- CsLaP4O12 [P21], (10-2) facet, outermost layer half a layer of O, subsurface O: r2SCAN E_surf 0.37 J/m²
- TaNbC [C2/m], (100) facet, outermost layer TaNb, subsurface 2 C: r2SCAN E_surf 2.88 J/m²
- scheelite-type LiScF4, (001) facet, outermost layer 2 F, subsurface LiSc: r2SCAN E_surf 0.54 J/m²
- YbPd2Ge2 [I4/mmm], (101) facet, outermost layer half a layer of Yb, subsurface Pd: r2SCAN E_surf 1.17 J/m²
- Ti3TaC4 [Pm-3m], (110) surface, ending in half a plane of Ti2C2 over TiTaC2: r2SCAN E_surf 2.78 J/m²
- beta-NbON, (11-1) facet, outermost layer O, subsurface N: r2SCAN E_surf 1.32 J/m²
- SrPd2Si2 [I4/mmm], (001) facet, outermost layer half a layer of Sr, subsurface Si: r2SCAN E_surf 1.14 J/m²
- Ag6PtF12 [R-3], (0001) surface, ending in 3 F over 3 F and 3 Ag: r2SCAN E_surf 0.22 J/m²
- SbTe2Se6 [C2/m], (20-1) facet, outermost layer 3 Se, subsurface SbTe2: r²SCAN+rVV10 E_surf 0.17 J/m²
- AuCrTe4 [P2/m], (001) facet, outermost layer half a layer of Te, subsurface half a layer of Au, half a layer of Te and Te: r²SCAN+rVV10 E_surf 0.68 J/m²
- Cs3(HSeO4)(SeO4) [P21/m], (101) facet, outermost layer 2 O (out of SeO2), subsurface Cs, Se (out of SeO2) and O: r2SCAN E_surf 0.19 J/m²
- La3Ag4Si2 [C2/m], (40-1) surface, ending in Ag over AgSi: r2SCAN E_surf 0.89 J/m²
- GeVO2 [R-3m], (0001) facet, outermost layer half a layer of Ge, subsurface O: r2SCAN E_surf 0.43 J/m²
- Mn(H2PO4)2·2H2O [P21/c], (100) facet, outermost layer half a layer of O, subsurface H: r²SCAN+U+rVV10 E_surf 0.37 J/m²
- VWMo2 [Fm-3m], (100) facet, outermost layer half a layer of Mo, subsurface VW: r2SCAN E_surf 3.79 J/m²
- Mg2NiRh5B2 [P4/mbm], (100) surface, ending in Rh over Mg: r2SCAN E_surf 2.18 J/m²
- Pd7Ga3 [C2/m], (11-2) facet, outermost layer Pd2Ga, subsurface Pd: r2SCAN E_surf 1.36 J/m²
- NH4Zn4(NH3)(PO4)3 [P-1], (01-1) facet, outermost layer H (out of H2O), subsurface O, HO (out of H2O) and N: r2SCAN E_surf 0.56 J/m²
- Ca2Al(SO4)2ClF2·4H2O [I4/m], (100) surface, ending in O over O2H2: r2SCAN E_surf 0.44 J/m²
- Ir3Si7 [Im-3m], (111) facet, outermost layer half a layer of Si, subsurface Ir3Si3: r2SCAN E_surf 1.44 J/m²
- Co5Ir [C2/m], (001) facet, outermost layer half a layer of Ir, subsurface Co: r2SCAN E_surf 2.70 J/m²
- distorted perovskite CaHfS3, (001) facet, outermost layer 2 S, subsurface S: r2SCAN E_surf 0.74 J/m²
- UTcC2 [Pnma], (111) facet, outermost layer C (out of UC), subsurface U, Tc, C, Tc, U (out of UC) and 4 C: r2SCAN E_surf 2.01 J/m²
- TiO(SO4) [C2/c], (010) surface, ending in 2 O over 2 O and Ti: r2SCAN E_surf 0.58 J/m²
- SrAu3In3 [Pmmn], (010) facet, outermost layer half a layer of SrAuIn, subsurface In: r2SCAN E_surf 0.85 J/m²
- Ga2SiTe [I-42d], (110) facet, outermost layer Ga, subsurface SiTe: r²SCAN+rVV10 E_surf 0.81 J/m²
- cubic Laves phase SrAl2, (111) facet, outermost layer half a layer of Al, subsurface Sr: r2SCAN E_surf 0.79 J/m²
- La3ZrSb5 [P63/mcm], (11-20) facet, outermost layer Sb, subsurface 2 La: r²SCAN+rVV10 E_surf 0.90 J/m²
- BiTiTaO6 [P-31c], (10-12) facet, outermost layer 2 O, subsurface 2 O and TiTa: r2SCAN E_surf 0.67 J/m²
- KAu(SO4)2 [C2/c], (110) surface, ending in K over 2 O: r2SCAN E_surf 0.19 J/m²
- Sb3Se4 [R-3m], (10-11) facet, outermost layer Sb, subsurface Se, Se, Sb and Se: r²SCAN+rVV10 E_surf 0.28 J/m²
- Rb2PaF7 [C2/c], (20-1) facet, outermost layer half a layer of F, subsurface half a layer of F and F: r2SCAN E_surf 0.24 J/m²